Simulation summary

HSE run on Hf on Si's site near the interface of monoclinic HfO2(001) on amorphous SiO2, 0.9 Å into the amorphous SiO2 from interface 2, at a site bonded to 4 O (remark: one site in one model; shallow levels aren't counted) finished: preferred charge state with E_F at the top of the valence band of monoclinic HfO2 = 0.00 e, lowest-formation-energy charge state for E_F at the conduction band edge of m-HfO2 = -1 e